Calculated properties

1. La2ZrIr4Ge3 in P-4m2: DFT (r2SCAN) electron occupation of the 5d subshell per lanthanum atom 2.1, lanthanum 5d band centre (filled states only, Fermi level at zero) -2.78 eV, electron occupation of the 4f subshell per lanthanum atom 0.2, lanthanum 4f band centre (filled states only, Fermi level at zero) -2.11 eV, electron occupation of the 4d subshell per zirconium atom 3.0, zirconium 4d band centre (filled states only, Fermi level at zero) -2.85 eV
2. Cd2SeO3F2 in Pnma, orthorhombic: DFT (r2SCAN) electron occupation of the 2p subshell per fluorine atom 5.8, mean energy of the filled fluorine 2p states measured from the valence band edge -2.87 eV
3. FeMgBr4 in C2/m, monoclinic: r²SCAN+U+rVV10 electron occupation of the 3d subshell per iron atom 6.2, mean energy of the filled iron 3d states measured from the valence band edge -3.52 eV, electron occupation of the 4p subshell per bromine atom 5.6, mean energy of the filled bromine 4p states measured from the valence band edge -2.11 eV
4. InIrFeHf in F-43m, cubic: DFT (r2SCAN) electron occupation of the 5s subshell per indium atom 1.1, indium 5s band centre (filled states only, Fermi level at zero) -6.93 eV, electron occupation of the 5p subshell per indium atom 2.5, indium 5p band centre (filled states only, Fermi level at zero) -3.49 eV
5. Hf3Al3C5 in P63/mmc: DFT (r2SCAN) electron occupation of the 5d subshell per hafnium atom 2.8, electron occupation of the 3p subshell per aluminum atom 1.5, electron occupation of the 2p subshell per carbon atom 3.6, carbon 2p band centre (filled states only, Fermi level at zero) -3.88 eV
6. AuNaI6 in P-1, triclinic: r²SCAN+rVV10 electron occupation of the 5d subshell per gold atom 9.4, mean energy of the filled gold 5d states measured from the valence band edge -4.05 eV, electron occupation of the 5p subshell per iodine atom 5.2, mean energy of the filled iodine 5p states measured from the valence band edge -1.77 eV
7. Al2Zn7Sc3 in R-3m, rhombohedral: DFT (r2SCAN) electron occupation of the 3d subshell per scandium atom 2.2, scandium 3d band centre (filled states only, Fermi level at zero) -1.49 eV, electron occupation of the 3d subshell per zinc atom 9.9, zinc 3d band centre (filled states only, Fermi level at zero) -7.72 eV, electron occupation of the 3p subshell per aluminum atom 3.0, aluminum 3p band centre (filled states only, Fermi level at zero) -3.83 eV
8. PbC12N4H10Br2 in P-1: r²SCAN+rVV10 electron occupation of the 6s subshell per lead atom 2.0, mean energy of the filled lead 6s states measured from the valence band edge -6.07 eV, electron occupation of the 6p subshell per lead atom 1.1, mean energy of the filled lead 6p states measured from the valence band edge -2.49 eV, electron occupation of the 2p subshell per carbon atom 2.7, mean energy of the filled carbon 2p states measured from the valence band edge -5.50 eV
9. Fe2Na14O9 in P-1, triclinic: r²SCAN+U electron occupation of the 3d subshell per iron atom 6.2, mean energy of the filled iron 3d states measured from the valence band edge -3.69 eV, electron occupation of the 2p subshell per oxygen atom 5.4, mean energy of the filled oxygen 2p states measured from the valence band edge -2.96 eV
10. C24H20BrNO3 in P1: r²SCAN+rVV10 electron occupation of the 2p subshell per nitrogen atom 3.5, mean energy of the filled nitrogen 2p states measured from the valence band edge -4.98 eV, electron occupation of the 4p subshell per bromine atom 5.0, mean energy of the filled bromine 4p states measured from the valence band edge -1.94 eV
11. C2H8I2N4S2 in C2/c, monoclinic: r²SCAN+rVV10 electron occupation of the 2p subshell per carbon atom 1.9, mean energy of the filled carbon 2p states measured from the valence band edge -6.65 eV, electron occupation of the 1s subshell per hydrogen atom 0.5, mean energy of the filled hydrogen 1s states measured from the valence band edge -8.57 eV, electron occupation of the 2p subshell per nitrogen atom 4.0, mean energy of the filled nitrogen 2p states measured from the valence band edge -6.44 eV
12. Cs2ThBr2Cl4 in C2/m: r²SCAN+rVV10 electron occupation of the 5p subshell per cesium atom 6.0, mean energy of the filled cesium 5p states measured from the valence band edge -6.06 eV, electron occupation of the 6d subshell per thorium atom 2.1, electron occupation of the 5f subshell per thorium atom 0.6, mean energy of the filled thorium 5f states measured from the valence band edge -0.81 eV, electron occupation of the 4p subshell per bromine atom 5.5
13. Fe2La3Si4 in C2/m, monoclinic: DFT (r2SCAN) electron occupation of the 3p subshell per silicon atom 2.9, silicon 3p band centre (filled states only, Fermi level at zero) -2.65 eV
14. C9H16N2O7S in P21, monoclinic: r²SCAN+rVV10 electron occupation of the 2p subshell per nitrogen atom 3.6, mean energy of the filled nitrogen 2p states measured from the valence band edge -6.39 eV, electron occupation of the 3p subshell per sulfur atom 1.4, mean energy of the filled sulfur 3p states measured from the valence band edge -6.33 eV
15. C4H20I8N2O4Sb2 in P21/c, monoclinic: r²SCAN+rVV10 electron occupation of the 5p subshell per iodine atom 5.3, mean energy of the filled iodine 5p states measured from the valence band edge -1.92 eV
16. Ir3CoY2P4 in P-4m2, tetragonal: DFT (r2SCAN) electron occupation of the 4d subshell per yttrium atom 2.2, yttrium 4d band centre (filled states only, Fermi level at zero) -3.13 eV, electron occupation of the 3d subshell per cobalt atom 7.9, cobalt 3d band centre (filled states only, Fermi level at zero) -2.07 eV, electron occupation of the 5d subshell per iridium atom 7.9, iridium 5d band centre (filled states only, Fermi level at zero) -3.91 eV
17. ZnFeMn4N2 in P-6m2, hexagonal: DFT (r2SCAN) electron occupation of the 2p subshell per nitrogen atom 4.3, nitrogen 2p band centre (filled states only, Fermi level at zero) -5.91 eV
18. calcium pentafluoroaluminate (CaAlF5) in Immm, orthorhombic: DFT (r2SCAN) electron occupation of the 3p subshell per aluminum atom 0.5, mean energy of the filled aluminum 3p states measured from the valence band edge -3.16 eV, electron occupation of the 2p subshell per fluorine atom 5.7, mean energy of the filled fluorine 2p states measured from the valence band edge -1.73 eV
19. C18H12BeN2O2S2 in Aea2, orthorhombic: r²SCAN+rVV10 electron occupation of the 2p subshell per oxygen atom 4.8, mean energy of the filled oxygen 2p states measured from the valence band edge -3.95 eV, electron occupation of the 3p subshell per sulfur atom 3.7, mean energy of the filled sulfur 3p states measured from the valence band edge -4.15 eV
20. MgNa2I2Br2 in Cmmm, orthorhombic: r²SCAN+rVV10 electron occupation of the 5p subshell per iodine atom 5.7, mean energy of the filled iodine 5p states measured from the valence band edge -1.10 eV, electron occupation of the 4p subshell per bromine atom 5.7, mean energy of the filled bromine 4p states measured from the valence band edge -1.80 eV
21. La2Mo2N5 in P4/mmm: DFT (r2SCAN) electron occupation of the 5d subshell per lanthanum atom 1.4, lanthanum 5d band centre (filled states only, Fermi level at zero) -3.72 eV, electron occupation of the 4f subshell per lanthanum atom 0.3, lanthanum 4f band centre (filled states only, Fermi level at zero) -2.43 eV, electron occupation of the 4d subshell per molybdenum atom 4.0, molybdenum 4d band centre (filled states only, Fermi level at zero) -4.30 eV
22. BiGaSr3 in C2/m, monoclinic: r²SCAN+rVV10 electron occupation of the 4s subshell per gallium atom 1.5, gallium 4s band centre (filled states only, Fermi level at zero) -5.72 eV, electron occupation of the 4p subshell per gallium atom 2.9, gallium 4p band centre (filled states only, Fermi level at zero) -1.32 eV, electron occupation of the 6s subshell per bismuth atom 1.8, bismuth 6s band centre (filled states only, Fermi level at zero) -10.31 eV
23. Ag2La4N in I4/mmm, tetragonal: DFT (r2SCAN) electron occupation of the 2p subshell per nitrogen atom 3.9, nitrogen 2p band centre (filled states only, Fermi level at zero) -3.00 eV
24. CoTcO4Br in P-1: r²SCAN+U+rVV10 electron occupation of the 3d subshell per cobalt atom 7.2, mean energy of the filled cobalt 3d states measured from the valence band edge -3.37 eV, electron occupation of the 4d subshell per technetium atom 4.2, mean energy of the filled technetium 4d states measured from the valence band edge -6.32 eV, electron occupation of the 2p subshell per oxygen atom 4.7, mean energy of the filled oxygen 2p states measured from the valence band edge -4.17 eV